First-principles data

HSE06//r²SCAN+rVV10 run on 4H-SiC(0001), with one H on each top Si atom, after adsorbing 6.1 HCl per nm², A = 0.98 nm² per surface cell (remark: a rebuilt layer, which a real surface needn't reach; on the hexagonally stacked one of this polytype's two terraces; r2SCAN+rVV10 missed its lab check on level shifts) finished: shift of the vacuum level from the unmodified surface, relative to the potential deep in the slab = 0.19 eV
DFT-HSE06 run on polar orthorhombic (Pca21) ZrO2 with Ti on 12.5% of the cation sites, stress-free, one quasi-random Zr28Ti4O64 cell (remark: not checked against measurements) finished: unit-cell parameter a = 5.304 Å, lattice parameter b = 5.015 Å, lattice parameter c = 5.063 Å
rev-vdW-DF2 on r²SCAN+rVV10 geometries run on BPSG dielectric containing three boron and two phosphorus atoms per 14 silicon atoms (represented by Si28B6P4O75), reaction B-O + H2 → B-H + H-O of one molecule with one B-O bond, one site chosen for a low-lying TS, bond length 1.37 Å, attacked B neighbors: 3 O, leaving O neighbors: 1 B + 1 Si, B–O–Si angle: 129° (remark: not checked against measurements; the glass is a bond-switching model) finished: energy of the unreacted molecule adjacent to the bond vs. the isolated molecule and guest-free glass = 0.47 eV
PBEsol + Boltzmann transport run on flat, uncovered (001) face of AuAl in the P21/m structure, ending in a layer of Al atoms, cut with its top layer 1.02 Å above the next (Au) layer, primitive surface cell, cell with β = 92° (remark: the same calculation in r2SCAN missed its lab check on pure metals) finished: surface diffuseness 1 − p (0 = fully specular) = 0.752, dρ/d(1/t) per surface in the thick-film limit, averaged over transport directions = 20.55 μΩ cm nm, (ρ − ρ_bulk)·d per surface of a thick film, current parallel to [010] = 15.37 μΩ cm nm, (ρ − ρ_bulk)·d per surface of a thick film, current parallel to [100] = 25.73 μΩ cm nm, degree of diffuse electron scattering 1 - p without relaxation (0 when purely specular) = 0.755, resistivity size-effect coefficient per surface, Δρ × t, thick-film limit, diffuse limit (p = 0) = 27.34 μΩ cm nm
DFT-PBEsol run on rutile TiO2/SiO2 (100) superlattice, 1 and 1 cation planes in turn, stress-free, space group Cmmm, the ideal rutile cell's axes, single domain at 0 K and fixed strain (remark: the same calculation in r2SCAN+rVV10 missed its lab check; undoped rutile TiO2 comes out much too soft) finished: directionally averaged static relative permittivity εr = 159, cross-plane static dielectric constant κ = 27.3, a-axis static dielectric constant = 27.4, static relative permittivity along the b axis = 27.4, c-axis static κ = 422
transition-state theory on ωB97M-V//r²SCAN+rVV10 run on SnF4(001), ligand transfer F* + SiCl2(CH3)2 → Cl* + SiFCl(CH3)2, which hands Cl to a top Sn atom (originally bonded to 6 F), 1.65 nm² cell (remark: r2SCAN+rVV10 missed its lab check on barriers; a higher saddle may lie on the way) finished: log10 of the gas-surface reaction rate per open site in s⁻¹ at 1 Torr and 150 °C, gas phase as the initial state = -5.4, log10 of the gas-surface reaction rate per open site in s⁻¹ at 1 Torr and 250 °C, gas phase as the initial state = -4.4, log10 of the gas-surface reaction rate per open site in s⁻¹ at 1 Torr and 350 °C, gas phase as the initial state = -3.7, log10 of the rate coefficient in s⁻¹ for crossing the activation barrier from the adsorbed state, 150 °C = 4.6, log10 of the rate coefficient in s⁻¹ for crossing the activation barrier from the adsorbed state, 250 °C = 6.2, log10 of the rate coefficient in s⁻¹ for crossing the activation barrier from the adsorbed state, 350 °C = 7.3
r²SCAN+rVV10 run on amorphous SiO2 film surface with an areal OH density of 4.1/nm², reaction O-H* + Si2Cl6 → O-SiCl3* + SiHCl3, slab cell with a surface area of 1.45 nm² (remark: this method missed its lab check on barriers; a lower path may exist; one patch of a glass that a learned potential made; the slab has a lower form) finished: transition-state energy relative to the adsorbed state = 1.71 eV, transition-state energy referenced to the reactants at infinite separation = 0.93 eV
transition-state theory on r²SCAN+rVV10 (no better than guessing on published processes) run on bare TiN(100) versus amorphous Si3N4 with 4.3 NH2 and 4.3 NH per nm², initial uptake of tricarbonyl(1,3-cyclohexadiene)ruthenium after the inhibitor pyridine (100 Pa; a layer with a one-molecule gap in each cell wherever it stays), precursor at 10 Pa (remark: this method missed its lab check on sticking probabilities; first steps on ideal surfaces, not a film's selectivity; one patch of a glass that a learned potential made; the limits are for a further step that takes 1 s or no time; the slab has a lower form; this approach missed its lab check on selectivity; uptake on TiN(100) may be too low) finished: lower limit of log10(uptake rate on TiN(100) / uptake rate on Si3N4) at 150 °C = -5.8, lower limit of log10(uptake rate on TiN(100) / uptake rate on Si3N4) at 250 °C = -7.4, lower limit of log10(uptake rate on TiN(100) / uptake rate on Si3N4) at 350 °C = -8.6, upper bound of the log10 uptake-rate ratio of TiN(100) to Si3N4 at 150 °C = -4.1, upper bound of the log10 uptake-rate ratio of TiN(100) to Si3N4 at 250 °C = -3.7, upper bound of the log10 uptake-rate ratio of TiN(100) to Si3N4 at 350 °C = -3.5